When Ga8Sn3Te17 (P4) (light: sun, lifetime: 1, gap: HSE06, bands: semilocal) is calculated with AMSET (on r²SCAN's bands), the electron mobility μ_n in the solar cell is 66.6 cm²/(V s) and the μ_p in the cell is 21.6 cm²/(V s).